DFT results

rev-vdW-DF2//r2SCAN+rVV10 predicts that the reaction Al* + 3 F* + Htfac(g) → AlF2(tfac)(g) + HF(g) (tfac = trifluoroacetylacetonate) at the added Al atom (originally bonded to 5 F) on α-AlF3(01-12) with one extra AlF3 formula unit (1.92 nm^2 surface supercell) (remark: r2SCAN+rVV10 missed its lab check on which materials etch) has an overall reaction energy per atom removed of 1.97 eV.
RPBE//r2SCAN+rVV10 predicts that the etch reaction GaF3(s) + 2 NH3(g) → GaF(NH2)2(g) + 2 HF(g) of bulk GaF3 (R-3c) (remark: only r2SCAN+rVV10 has a lab check's verdict) has an overall reaction energy per atom removed of 1.94 eV.
r2SCAN+rVV10 predicts that the reaction Sc* + 3 F* + CH3OH(g) → Sc vacancy + ScF2(OCH3)(g) + HF(g) at a top Sc atom (originally bonded to 6 F) on hexacoordinate site on the (100) face of ScF3 (1.62 nm^2 surface supercell) (remark: this method missed its lab check on which materials etch; includes a rearrangement of the surface; the vacancy's form may be peculiar to r2SCAN+rVV10) has an overall reaction energy per atom removed of 5.07 eV.
RPBE//r2SCAN+rVV10 gives the etch reaction FeCl2(s) + 2 CH4(g) → Fe(CH3)2(g) + 2 HCl(g) of bulk FeCl2 (C2/m) (remark: only r2SCAN+rVV10 has a lab check's verdict) an overall reaction energy per atom removed of 4.75 eV.
rev-vdW-DF2//r2SCAN+rVV10 gives the reaction Zr* + 4 F* + HNMe2(g) → Zr vacancy + ZrF3(NMe2)(g) + HF(g) at a top Zr atom (originally bonded to 6 F) on amorphous-phase ZrF4 (1.39 nm^2 surface supercell) (remark: r2SCAN+rVV10 missed its lab check on which materials etch; one site of one small amorphous model) an overall reaction energy per atom removed of 3.48 eV.
r2SCAN+rVV10 gives the reaction Sn* + 4 F* + 3 SiBr4(g) → Sn vacancy + SnFBr3(g) + 3 SiFBr3(g) at a top Sn atom (originally bonded to 6 F) on (001) SnF4 surface (1.65 nm^2 surface supercell) (remark: this method missed its lab check on which materials etch) an overall reaction energy per atom removed of 1.24 eV.
rev-vdW-DF2//r2SCAN+rVV10 gives the reaction Zr* + 4 F* + 3 Si(CH3)3(OCH3)(g) → Zr vacancy + ZrF(OCH3)3(g) + 3 SiF(CH3)3(g) at a top Zr atom (originally bonded to 6 F; already out on the surface, 6.4 Å from its lattice site) on fluorinated monoclinic ZrO2(-111) surface at a F coverage of 18.0 nm⁻² (reconstructed surface, 1.33 nm² cell) (remark: r2SCAN+rVV10 missed its lab check on which materials etch; the surface has many rebuilt forms, and lower ones may exist; the surface is metastable, as it has a lower form) an overall reaction energy per atom removed of 1.77 eV.
rev-vdW-DF2//r2SCAN+rVV10 predicts that the etch reaction AgCl(s) + PMe3(g) → AgCl(PMe3)(g) of bulk AgCl (Fm-3m) (remark: only r2SCAN+rVV10 has a lab check's verdict) has an overall reaction energy per atom removed of 0.10 eV.
HSE06-D3(BJ)//r2SCAN+rVV10 predicts that the reaction Y* + 3 F* + HBr(g) → Y vacancy + YF2Br(g) + HF(g) at a top Y atom (originally bonded to 8 F) on YF3(010) (1.66 nm² cell) (remark: r2SCAN+rVV10 missed its lab check on which materials etch) has an overall reaction energy per atom removed of 5.84 eV.
RPBE//r2SCAN+rVV10 gives the etch reaction InF3(s) + 2 Htfac(g) → InF(tfac)2(g) + 2 HF(g) (tfac = trifluoroacetylacetonate) of solid InF3 (R-3c) (remark: only r2SCAN+rVV10 has a lab check's verdict) an overall reaction energy per atom removed of 1.31 eV.
HSE06-D3(BJ)//r2SCAN+rVV10 predicts that the reaction Hf* + 4 F* + H(Me2amd)(g) → Hf vacancy + HfF3(Me2amd)(g) + HF(g) (Me2amd = N,N'-dimethylacetamidinate) at a top Hf atom (originally bonded to 6 F) on (-111) HfF4 surface (1.78 nm^2 surface supercell) (remark: r2SCAN+rVV10 missed its lab check on which materials etch) has an overall reaction energy per atom removed of 2.93 eV.
rev-vdW-DF2//r2SCAN+rVV10 gives the reaction In* + 3 F* + 3 iPrOH(g) → In vacancy + In(OiPr)3(g) + 3 HF(g) at a top In atom (originally bonded to 3 O and 3 F) on fluorine-terminated bixbyite-type In2O3(111) with a F surface density of 3.4 nm⁻² (1.78 nm^2 surface supercell) (remark: r2SCAN+rVV10 missed its lab check on which materials etch) an overall reaction energy per atom removed of 6.23 eV.
HSE06-D3(BJ)//r2SCAN+rVV10 predicts that the etch reaction MgF2(s) + THF(g) → MgF2(THF)(g) of bulk MgF2 (P42/mnm) (remark: only r2SCAN+rVV10 has a lab check's verdict) has an overall reaction energy per atom removed of 2.95 eV.
ωB97M-V//r2SCAN+rVV10 predicts that the reaction Mg* + 2 iPrOH(g) → Mg vacancy holding 2 H + Mg(OiPr)2(g) at a top Mg atom (originally bonded to 5 O) on bare MgO(100) (1.41 nm² cell) (remark: r2SCAN+rVV10 missed its lab check on which materials etch) has an overall reaction energy per atom removed of 2.82 eV.
HSE06-D3(BJ)//r2SCAN+rVV10 gives the reaction Pd* + 2 Cl* + 2 HI(g) → Pd vacancy + PdI2(g) + 2 HCl(g) at a top Pd atom (originally bonded to 4 Cl) on alpha-PdCl2(110) (1.55 nm^2 surface supercell) (remark: r2SCAN+rVV10 missed its lab check on which materials etch; another spin state is close in energy) an overall reaction energy per atom removed of 4.16 eV.
RPBE//r2SCAN+rVV10 gives the reaction La* + 3 Cl* + 2 NH3(g) → La vacancy + LaCl(NH2)2(g) + 2 HCl(g) at a top La atom (originally bonded to 8 Cl) on (10-10) LaCl3 surface (1.96 nm^2 surface supercell) (remark: r2SCAN+rVV10 missed its lab check on which materials etch) an overall reaction energy per atom removed of 4.98 eV.
RPBE//r2SCAN+rVV10 gives the reaction Mg* + 2 Cl* + 2 CNCH3(g) → Mg vacancy + MgCl2(CNCH3)2(g) at a top Mg atom (originally bonded to 5 Cl) on MgCl2(10-14) (1.56 nm² cell) (remark: not checked against measurements) an overall reaction energy per atom removed of 0.48 eV.
HSE06-D3(BJ)//r2SCAN+rVV10 predicts that the reaction Sr* + 2 F* + 2 Hdmae(g) → Sr vacancy + Sr(dmae)2(g) + 2 HF(g) (dmae = 2-dimethylaminoethoxide) at a top Sr atom (originally bonded to 7 F) on (111) SrF2 surface (1.29 nm^2 surface supercell) (remark: r2SCAN+rVV10 missed its lab check on which materials etch) has an overall reaction energy per atom removed of 7.25 eV.
r2SCAN+rVV10 predicts that the reaction La* + 3 F* + 2 PEt3(g) → La vacancy + LaF3(PEt3)2(g) at a top La atom (originally bonded to 9 F) on (0001) LaF3 surface (1.33 nm^2 surface supercell) (remark: not checked against measurements) has an overall reaction energy per atom removed of 4.55 eV.
RPBE//r2SCAN+rVV10 predicts that the reaction Hf* + 4 F* + 2 Sn(acac)2(g) → Hf vacancy + HfF2(acac)2(g) + 2 SnF(acac)(g) at a top Hf atom (originally bonded to 6 F) on amorphous-phase HfOF2 (1.39 nm^2 surface supercell) (remark: r2SCAN+rVV10 missed its lab check on which materials etch; one site of one small amorphous model) has an overall reaction energy per atom removed of -0.19 eV.
r2SCAN+rVV10 predicts that the etch reaction Co(s) + 2 Hhfac(g) → Co(hfac)2(g) + H2(g) of bulk Co (P63/mmc) (remark: another spin state is close in energy) has an overall reaction energy per atom removed of 0.06 eV.
ωB97M-V//r2SCAN+rVV10 predicts that the reaction Cd* + 2 F* + HI(g) → Cd vacancy + CdFI(g) + HF(g) at a top Cd atom (originally bonded to 7 F) on CdF2(111) (1.50 nm² cell) (remark: r2SCAN+rVV10 missed its lab check on which materials etch) has an overall reaction energy per atom removed of 3.40 eV.